HfZrSi₂O₈ (Pm)
functional: DFT-PBE
electron band mass: 1.94 m₀